compound	symmetry	theory	result
MnGa₂Te₃S	P1, No. 1	r2SCAN+rVV10 shifted to the HSE06 gap	refractive index at long wavelengths 2.77; electronic permittivity 7.66; refractive index at 589 nm 3.13; birefringence at long wavelengths 0.082; birefringence at 589 nm 0.186; onset of direct absorption at 1 per μm 2.41 eV
NaLiZnP₂O₇	C222₁, No. 20	DFT-r2SCAN	electrons per atom (filled shells, Zn 3d) 9.9; band centre from the valence band top (filled shells, Zn 3d) -3.83 eV; electrons per atom (filled shells, P 3p) 1.1; band centre from the valence band top (filled shells, P 3p) -5.05 eV; electrons per atom (filled shells, O 2p) 5.1; band centre from the valence band top (filled shells, O 2p) -2.78 eV
Ta₂Pd₃S₈	Pbam, No. 55	DFT-r2SCAN	mean electron effective mass 0.78 electron masses
BaSrPd₂Ga₂	P-3m1, No. 164	DFT-r2SCAN	absorption of a small sphere in water (400 to 700 nm) 34 μm²/μm³; absorption of a small sphere in water (700 to 1350 nm) 7.9 μm²/μm³
C₅H₄CuN₂O₄	P2₁/c, No. 14	r2SCAN+rVV10	elastic constant (C44) 8.2 GPa; elastic constant (C55) 7.7 GPa; elastic constant (C66) 18.1 GPa; elastic constant (C15) 0.7 GPa; elastic constant (C25) -4.6 GPa; elastic constant (C35) 0.6 GPa
LaMgPd4Sn2	R-3m	DFT-r2SCAN	wavelength (dip in reflectance) 420 nm; reflectance (dip in reflectance) 34 %
Sr2HfO4	P42/ncm	DFT-r2SCAN	elastic constant (C11) 195 GPa; elastic constant (C12) 106 GPa; elastic constant (C13) 87.0 GPa; elastic constant (C33) 214 GPa; elastic constant (C44) 61.1 GPa; elastic constant (C66) 99.7 GPa
Zn₂InSn₂	P4/mbm, No. 127	DFT-r2SCAN	plasma frequency 7.46 eV; rms Fermi velocity 11.3 ×10⁵ m/s; resistivity times mean free path 10.5 ×10⁻¹⁶ Ω m²; lowest plasma frequency 7.25 eV; highest plasma frequency 7.85 eV; resistivity times mean free path along best axis 9.71 ×10⁻¹⁶ Ω m²
La2Ni5Pt5	Pmmm	DFT-r2SCAN	states at Fermi level with spin-orbit coupling 0.70 per eV per atom; cohesive energy with spin-orbit coupling 5.34 eV/atom
Ba3VO6	Cmc21	DFT-r2SCAN	mean Bader basin volume (Ba) 26.0 Å³; mean Bader basin volume (V) 7.8 Å³; mean Bader basin volume (O) 18.7 Å³
HgInF	P4/nmm	DFT-r2SCAN	states at Fermi level with spin-orbit coupling 0.10 per eV per atom
Na₁₄LiBa₁₄N₆	Fm-3m, No. 225	DFT-r2SCAN	mean Bader basin volume (Na) 50.3 Å³; mean Bader basin volume (Li) 3.8 Å³; mean Bader basin volume (Ba) 42.2 Å³; mean Bader basin volume (N) 21.5 Å³
Ba₄MgU₃O₁₂	C2/m, No. 12	r2SCAN+U	formation energy -3.40 eV per atom
AlAsTe	Pca2₁, No. 29	DFT-r2SCAN	nearest neighbours (Al–As) 2.56 Å; nearest neighbours (As–Te) 2.59 Å
C26H14F4I2N6	P-1	r2SCAN+rVV10	volume 11.3 Å³ per atom
Ba₄TaP₄	P4₂/nmc, No. 137	r2SCAN+rVV10	resistivity times mean free path along worst axis 215 ×10⁻¹⁶ Ω m²; spin polarisation of current 66 %
Sr₂LaPaO₆	P2₁/c, No. 14	DFT-r2SCAN	field gradient Vzz (Sr) -6.46 ×10²¹ V/m²; field gradient's asymmetry (Sr) 0.58; quadrupole coupling size (Sr) 47.7 MHz; highest NQR line (Sr) 7.72 MHz; field gradient Vzz (La) 7.18 ×10²¹ V/m²; field gradient's asymmetry (La) 0.46
α-Ca(BH₄)₂	Fddd, No. 70	r2SCAN shifted to the HSE06 gap	refractive index at long wavelengths 1.61; electronic permittivity 2.61; refractive index at 589 nm 1.64; birefringence at long wavelengths 0.023; birefringence at 589 nm 0.026; Abbe number 43
BaPdSnSi2	I4mm	DFT-r2SCAN	shear modulus 39.0 GPa; Young's modulus 99.4 GPa; Poisson ratio 0.28; density 6.17 g/cm³; hydrostatic bulk modulus 73.8 GPa; universal anisotropy index 0.12
Sb(SO₄)F₃	P2₁2₁2₁, No. 19	r2SCAN+rVV10 shifted to the HSE06 gap	refractive index at long wavelengths 1.59; electronic permittivity 2.52; refractive index at 589 nm 1.60; birefringence at long wavelengths 0.010; birefringence at 589 nm 0.010; Abbe number 62
CaPtSbO6	P-31c	DFT-r2SCAN	states at the Fermi level per eV per atom of its element (Ca 3d) 0.038; states at the Fermi level per eV per atom of its element (Pt 5d) 1.43; states at the Fermi level per eV per atom of its element (Sb 5s) 0.016; states at the Fermi level per eV per atom of its element (Sb 5p) 0.034; states at the Fermi level per eV per atom of its element (O 2p) 0.46
Sr2NH	R-3m	DFT-r2SCAN	electrons per atom (filled shells, N 2p) 4.8; band centre from the valence band top (filled shells, N 2p) -0.31 eV; electrons per atom (filled shells, H 1s) 1.6; band centre from the valence band top (filled shells, H 1s) -3.04 eV
Pd₇Au	Fm-3m, No. 225	DFT-r2SCAN	reflectance (450 nm) 65 %; reflectance (550 nm) 68 %; reflectance (633 nm) 71 %; reflectance (650 nm) 72 %
Hf₂CrAl₃	R-3m, No. 166	DFT-r2SCAN	resistivity times mean free path along worst axis 27.3 ×10⁻¹⁶ Ω m²
Ba2GeO4	Pnma	DFT-r2SCAN	mean Bader basin volume (Ba) 26.8 Å³; mean Bader basin volume (Ge) 8.6 Å³; mean Bader basin volume (O) 18.7 Å³
Mg2Pd4Cu2B	I4/mmm	DFT-r2SCAN	plasma frequency 4.85 eV; rms Fermi velocity 6.35 ×10⁵ m/s; resistivity times mean free path 14.8 ×10⁻¹⁶ Ω m²; lowest plasma frequency 4.55 eV; highest plasma frequency 5.39 eV; resistivity times mean free path along best axis 11.8 ×10⁻¹⁶ Ω m²
Ba₂CuBr₆	P2₁/c, No. 14	r2SCAN+rVV10	nearest neighbours (Cu–Br) 2.43 Å; nearest neighbours (Ba–Br) 3.25 Å
YCoGe2	Cmcm	DFT-r2SCAN	electrons per atom (filled shells, Y 4d) 2.1; band centre from the Fermi level (filled shells, Y 4d) -2.78 eV; electrons per atom (filled shells, Co 3d) 8.0; band centre from the Fermi level (filled shells, Co 3d) -1.62 eV; electrons per atom (filled shells, Ge 4s) 1.4; band centre from the Fermi level (filled shells, Ge 4s) -9.17 eV
Ca₃Rh₂Zn₉	Immm, No. 71	DFT-r2SCAN	states at the Fermi level 0.44 per eV per atom
CsSbTeO6	P312	DFT-r2SCAN	electron density of states mass 0.55 m_e; effective density of conduction states at 300 K 1e+19 per cm³; distance to the next conduction band 2.62 eV; hole mass 4.7 m_e; hole density of states mass 5.9 m_e; effective density of valence states at 300 K 3.6e+20 per cm³
Sc2Pt4GaAl	Amm2	DFT-r2SCAN	states at Fermi level with spin-orbit coupling 0.50 per eV per atom
C₆H₈CuN₆O₈	P2₁/c, No. 14	DFT-HSE06	calculated least direct gap 3.83 eV